Computed values

Crystal & Space group & Case & Functional & Remark & Result \\
\hline
amorphous In-Ga-Zn oxide (In:Ga:Zn = 1:1:2) & - & Zn atom (bonded to 4 O at 1.92 to 2.15 Å), defect-free, quenched sample 5 & HSE06 on r2SCAN geometries & such values missed their lab check; a learned potential made the glass & C_Q (e²qQ/h) of ⁶⁷Zn -24.1 MHz \\
adsorbed HI on Co/Si-terminated CoSi$_2$(110) & - & - & detailed balance with unit sticking on rev-vdW-DF2 & this method missed its lab check on binding energies; some starts fell apart, so it may be short-lived & log10 of the desorption rate constant in s⁻¹ at 200 °C 9.4; log10 of the desorption rate constant in s⁻¹ at 300 °C 10.3; log10 of the desorption rate constant in s⁻¹ at 400 °C 10.8 \\
aqueous conversion of [Sb(C2H4NO2)(OH)2(H2O)] (roughly square pyramidal, singlet, ligand bound by 1 amine N and 1 carboxyl O) to [Sb(C2H4NO2)(OH)2] (seesaw, singlet, ligand bound by 1 amine N and 1 carboxyl O) & - & balanced by liquid water; ligand, in any protonation state: glycinate & PBE0-D3(BJ)/SMD//B3LYP-D4 with no outer waters & not checked against measurements & change in standard Gibbs free energy at 25 °C -11.0 kJ/mol \\
β-Si3N4 & P63/m & interstitial Ta, charge +1, spin 1, about S6 symmetry, nucleus: N with 3 Si at 1.73 to 1.74 Å, 3.29 Å from the atom with the most spin, mean of 6 alike & HSE06 hybrid DFT & - & integrated p spin density inside the atomic PAW sphere 0.008 electrons \\
N2 adsorbed on dried amorphous SiO2, with strained, exposed Si and 1.4 free OH per nm² & - & coverage 0.69 per nm², intact & HSE06-D3//r2SCAN+rVV10 & the same calculation in r2SCAN+rVV10 missed its lab check; one small patch, and a learned potential made the glass; the surface is metastable, as it has a lower form & adsorbate binding energy E$_b$ (more negative = stronger binding) -0.22 eV \\
clean (100)-oriented TiN surface & - & bis(ethylbenzene)molybdenum adsorbed on a full inhibitor layer of 3-hexyne (bound by hexyne → C6H9* + ½ H2; 2.8 per nm²), 1.78 nm² slab cell, gas phase at 10 Pa & transition-state theory on optB88-vdW//r2SCAN+rVV10 & not checked against measurements; a structure isn't fully relaxed; its electronic state is in doubt; with estimated vibrations & log10 of the equilibrium site occupancy (fraction of sites) by the intact molecule at 250 °C, neglecting reactions -5.5 \\
the gas-phase dissociative ionization e⁻ + SnCl(NMe2)2 → Sn(NMe2)2 + Cl⁺ + 2 e⁻ & - & - & ωB97M-V//ωB97X-D3(BJ) & not checked against measurements & minimum energy thermochemically required for the reaction at 0 K 15.25 eV \\
hydroxylated alpha-Al$_2$O$_3$ (0001) carrying 15.3 × 10¹⁴ bridging OH/cm² & - & band of the O-H stretch of hydrogen-bonded OH bonded to two Al (one mode per cell) at the reacting site before the step O-H* + SiMe3Cl → O-SiMe3* + HCl, cell covering 1.4 square nanometres & rev-vdW-DF2 & not checked against measurements & I$_{IR}$ per cell (E ⊥ surface) 0.2 km/mol \\
the gas-phase reaction Cu(NEtMe) → Cu + NEtMe & - & - & a collision-limit estimate on ωB97M-V//PBE0-D3(BJ) & not checked against measurements & log10 k$_∞$ (s⁻¹), upper bound, 200 °C -4.3; log10 k$_∞$ (s⁻¹), upper bound, 300 °C -0.7; log10 k$_∞$ (s⁻¹), upper bound, 400 °C 1.8 \\
cubic Pt & Fm$\bar{3}$m, cubic & Sb solute atom at an Pt lattice site, coherent TB on (111), & r2SCAN meta-GGA & - & Q$_{Bader}$(Sb), site nearest the fault plane 1.11 e; d$_{NN}$(Sb), site closest to fault plane 2.801 Å; Q$_{Bader}$(Sb), far from the fault 1.13 e; Sb nearest-neighbour distance far from the fault plane 2.795 Å; relaxation volume far from the fault 4.3 Å^3 \\
Σ5 (210)[001] symmetrical tilt grain boundary of CsCl-type NiAl with interstitial boron & - & 5.45 solute atoms/nm² & r2SCAN + Landauer transport & this method missed its lab check on pure metals' clean boundaries; the solute changed the boundary's structure; may not be converged & added area-specific resistance vs. the undoped boundary 0.196 fΩ m²; AR 1.01 fΩ m²; mean electron reflectance 50.7 %; Landauer G/A 0.5010 ×10¹⁵ S/m² \\
gas-phase reaction InMe2(OiPr) + H2O → InMe2(OH) + iPrOH & - & - & PBE0-D3(BJ) & - & absolute wavenumber of the transition state's imaginary normal mode 748 cm^-1; O···H separation in the TS structure for the bond undergoing scission 1.193 Å; In···O separation in the TS structure for the bond undergoing scission 2.198 Å; d$_{TS}$(O-H), forming bond 1.231 Å; d$_{TS}$(In-O), forming bond 2.228 Å \\
an isolated pair of neutral Kr and Tc atoms & - & lowest electronic state found, relative to the separate atoms & scalar-relativistic ωB97M-V & not checked against measurements & potential energy of interaction with the atoms 2.2 Å apart 1.838 eV; potential energy of interaction with the atoms 2.4 Å apart 0.945 eV; potential energy of interaction with the atoms 2.6 Å apart 0.515 eV; potential energy of interaction with the atoms 2.8 Å apart 0.317 eV; potential energy of interaction with the atoms 3 Å apart 0.217 eV \\
AlN(0001) slab in which three of every four top aluminum atoms carry NH$_2$ and the fourth carries NH$_3$ & - & reaction N-H* + MoCp2H2 → N-MoH2(C5H5)* + CpH (MoCp2H2 = bis(cyclopentadienyl)dihydridomolybdenum), 1.00 nm² slab cell, gas phase at 10 Pa & transition-state theory on r2SCAN+rVV10 & this method missed its lab check on sticking probabilities; other bonds change too; the polar slab has an unscreened field & common logarithm of the rate coefficient for the reverse process (per second) at 250 °C 6.5 \\
4H-SiC & P63mc & Cu on Si's site, 4H polytype, charge 0, spin 3/2, on the hexagonal site of Si, about C3v symmetry, nucleus: C with 3 Si at 1.86 to 1.87 Å and 1 Cu at 2.01 Å, 2.01 Å from the atom with the most spin, mean of 3 alike & HSE06 hybrid DFT & - & A$_{iso}$(¹³C) 20.3 MHz; b(¹³C) (where A∥ = a + 2b) 11.9 MHz; net unpaired spin inside the atomic Voronoi polyhedron 0.413 electrons; net s-electron spin within the atom's projector augmented-wave sphere 0.016 electrons; integrated p spin density inside the atomic PAW sphere 0.223 electrons \\
P21/c Hf$_{0.5}$Zr$_{0.5}$O$_2$ with 9.38% of the cations replaced by Al and 9.38% by P & - & σ = 0, single SQS configuration, Hf$_{13}$Zr$_{13}$Al$_3$P$_3$O$_{64}$ & HSE06 hybrid DFT & not checked against measurements & mean electronic dielectric constant 4.10 \\
second transition state in the aqueous oxidation of the Si-Si bond of Si(OH)2-Si on an edge of a ten-atom cage cut from silicon and capped with H, as on a (100) face (a cluster model of silicon) by H2O2 & - & 3 further explicit waters, etchant at 1 mol/L, multistep oxidation; at this point: Si-O forms, Si-Si breaks, O-O breaks and 2 H transfers & B3LYP-D4/C-PCM & - & silicon–silicon separation along the bond to the leaving group 2.512 Å; magnitude of the imaginary vibrational frequency 198 cm^-1 \\
Nb-substituted In$_2$O$_3$ (Ia-3, 3.12% of In atoms replaced, dopant density 9.5×10²⁰ cm⁻³) & - & dopants: neutral and periodic, site neighbors: 6 O, lattice: undoped r2SCAN, site symmetry: 2, SOC: off & HSE06 on r2SCAN geometries & not checked against measurements; another form is close in energy, and other methods may prefer it; its carriers just fill a band of the ordered array, and might be free in a random alloy & calculated gap between occupied and unoccupied bands of the doped supercell at the sampled k-points 0.077 eV \\
the gas-phase reaction cyclo[C(CH2CH3)(SiH3)CHCHCHCH] → cyclo[C(CHCH3)CHCHCHCH] + SiH4 & - & - & optB88-vdW//PBE0-D3(BJ) & not checked against measurements & ΔH_298K of reaction 83.5 kJ/mol \\
amorphous In-Ga-Zn oxide (In:Ga:Zn = 1:3:6) & - & Zn atom (neighbours O at 1.97, 2.00, 2.05, 2.08 and 2.15 Å; nearest metal Zn at 2.78 Å; 4.03 Å from the defect) at interstitial H (charge 0; as H on metal; nearest metals Zn at 1.7 Å, Zn at 1.7 Å, Zn at 2.6 Å, Zn at 3.3 Å and Ga at 3.4 Å) & HSE06 on r2SCAN geometries & a learned potential made the glass; the structure isn't a minimum in HSE06; this form is never the stable one in HSE06 & s-channel spin population in the atom's projector augmented-wave sphere -0.005 electrons; p component of the local spin magnetization in the PAW sphere -0.003 electrons; l = 2 spin population in the atom's PAW augmentation sphere 0.012 electrons \\
an isolated pair of neutral Na and Pd atoms & - & lowest electronic state found, relative to the separate atoms & scalar-relativistic CCSD(T) & not checked against measurements & potential energy of interaction with the atoms 0.2 Å apart 9336.0 eV; potential energy of interaction with the atoms 0.25 Å apart 5733.6 eV; potential energy of interaction with the atoms 0.3 Å apart 3747.5 eV; potential energy of interaction with the atoms 0.35 Å apart 2591.5 eV; potential energy of interaction with the atoms 0.4 Å apart 1865.6 eV; potential energy of interaction with the atoms 0.45 Å apart 1354.5 eV \\
CO$_2$(a) → CO(a) + O(a) on the Rh(111) surface with a preadsorbed oxygen density of 6.0 atoms/nm² & - & 1.01 nm² of surface per periodic cell & RPBE//rev-vdW-DF2 & the barrier may be too high, as the path starts above the reactants' lowest state; the reactant is unbound in this method, so this means little & activation barrier relative to the adsorbed reactant 1.78 eV \\
F at the Mo/TiN coincidence phase boundary, (110) plane of Mo against the N-terminated (111) plane of TiN & - & 0.98 nm² of interface per solute atom, surface cell ratio 14:13, relative rotation 0.8°, residual TiN strain 0.2% / -2.7% & DFT (PBEsol) & the same calculation in r2SCAN missed its lab check; an idealized interface, with no sites tried inside the TiN; the fracture surfaces are metastable & Rice-Wang change in work of separation per solute atom, solute on the Mo fracture surface (negative if embrittling) -3.77 eV \\
(110) surface of cubic (Fm-3m) HfO2 & - & bare, lowest termination found & r2SCAN+rVV10 & not checked against measurements; keeps its phase only while its symmetry is held & surface energy 1.90 J/m² \\